PBE0-D3(BJ)//ωB97X-D3(BJ) run on dissociation of GeOI into GeI and O in the gas phase (remark: not checked against measurements) finished: bond dissociation energy at 0 K = 4.06 eV
PBE0-D3(BJ)//ωB97X-D3(BJ) run on gas-phase dissociation WOF4(OMe2) → WOF4 + Me2O (remark: not checked against measurements) finished: bond dissociation energy at 0 K = 0.82 eV
ωB97M-V//ωB97X-D3(BJ) run on the gas-phase dissociation Si(NEt2)(OMe)3 → Si(NEt2)(OMe)2 + OCH3 (remark: not checked against measurements) finished: bond dissociation energy at 0 K = 5.30 eV
PBE0-D3(BJ)//ωB97X-D3(BJ) run on gas-phase dissociation GaMe(O2CH) → Ga(O2CH) + CH3 (remark: not checked against measurements) finished: bond dissociation energy at 0 K = 1.08 eV
B2GP-PLYP-D3(BJ)//ωB97X-D3(BJ) run on dissociation of SnHI into SnI and H in the gas phase (remark: not checked against measurements) finished: bond dissociation energy at 0 K = 2.37 eV
PBE0-D3(BJ)//ωB97X-D3(BJ) run on gas-phase dissociation SbMe3 → SbMe2 + CH3 (remark: not checked against measurements) finished: bond dissociation energy at 0 K = 2.46 eV
CCSD(T)//ωB97X-D3(BJ) run on dissociation of gaseous (CF₃)₂CHOH into CF₃CHOH and CF₃, parent molecule: hexafluoroisopropanol (remark: not checked against measurements) finished: bond dissociation energy at 0 K = 3.88 eV
CCSD(T)//ωB97X-D3(BJ) run on gas-phase dissociation Zn(allyl)Me → ZnMe + allyl (remark: not checked against measurements) finished: bond dissociation energy at 0 K = 2.61 eV
PBE0-D3(BJ)//ωB97X-D3(BJ) run on dissociation of gaseous C₃F₈ into C₂F₅ and CF₃, parent molecule: octafluoropropane (remark: not checked against measurements) finished: bond dissociation energy at 0 K = 3.68 eV
r2SCAN-D4//ωB97X-D3(BJ) run on gas-phase dissociation BMeCl → BCl + CH3 (remark: not checked against measurements) finished: bond dissociation energy at 0 K = 2.99 eV
CCSD(T)//ωB97X-D3(BJ) run on dissociation of IrF(CO) into Ir(CO) and F in the gas phase (remark: not checked against measurements) finished: bond dissociation energy at 0 K = 4.09 eV
B2GP-PLYP-D3(BJ)//ωB97X-D3(BJ) run on dissociation of gaseous MoF₂(NH₂) into MoF₂ and NH₂ (remark: not checked against measurements) finished: bond dissociation energy at 0 K = 3.78 eV
PBE0-D3(BJ)//ωB97X-D3(BJ) run on gas-phase dissociation WOCl4(SMe2) → WOCl3(SMe2) + Cl (remark: not checked against measurements) finished: bond dissociation energy at 0 K = 2.39 eV
B2GP-PLYP-D3(BJ)//ωB97X-D3(BJ) run on dissociation of gaseous RuF₃(OH) into RuF₃ and OH (remark: not checked against measurements; a ground state's spin is unsure) finished: bond dissociation energy at 0 K = 2.75 eV
ωB97M-V//ωB97X-D3(BJ) run on dissociation of gaseous SnH₂(NH₂) into SnH₂ and NH₂ (remark: not checked against measurements) finished: bond dissociation energy at 0 K = 2.08 eV
PBE0-D3(BJ)//ωB97X-D3(BJ) run on the gas-phase dissociation GaMe3(NCMe) → GaMe2(NCMe) + CH3, NCMe: acetonitrile (remark: not checked against measurements) finished: bond dissociation energy at 0 K = 3.18 eV
r2SCAN-D4//ωB97X-D3(BJ) run on dissociation of CHFBr₂ into CHFBr and Br in the gas phase (remark: not checked against measurements) finished: bond dissociation energy at 0 K = 2.66 eV
CCSD(T)//ωB97X-D3(BJ) run on the gas-phase dissociation HSCH2CH2SH → HSCH2CH2S + H, parent molecule: 1,2-ethanedithiol (remark: not checked against measurements) finished: bond dissociation energy at 0 K = 3.69 eV
ωB97M-V//ωB97X-D3(BJ) run on gas-phase dissociation CH2FCHF → CHF=CHF + H, parent molecule: 1,2-difluoroethyl radical (remark: not checked against measurements) finished: bond dissociation energy at 0 K = 1.62 eV
ωB97M-V//ωB97X-D3(BJ) run on gas-phase dissociation PH2Et → PHEt + H (remark: not checked against measurements) finished: bond dissociation energy at 0 K = 3.47 eV
B2GP-PLYP-D3(BJ)//ωB97X-D3(BJ) run on dissociation of gaseous HSCH₂CH₂SH into CH₂CH₂SH and SH, parent molecule: 1,2-ethanedithiol (remark: not checked against measurements) finished: bond dissociation energy at 0 K = 3.03 eV
ωB97M-V//ωB97X-D3(BJ) run on the gas-phase dissociation SiH(CF3) → SiH + CF3 (remark: not checked against measurements) finished: bond dissociation energy at 0 K = 3.14 eV
PBE0-D3(BJ)//ωB97X-D3(BJ) run on the gas-phase dissociation Hdmae → CH2NMe2 + CH2OH, parent molecule: 2-dimethylaminoethanol (remark: not checked against measurements) finished: bond dissociation energy at 0 K = 3.21 eV
CCSD(T)//ωB97X-D3(BJ) run on the gas-phase dissociation FSO3H → SO2F + OH, parent molecule: fluorosulfonic acid (remark: not checked against measurements) finished: bond dissociation energy at 0 K = 3.94 eV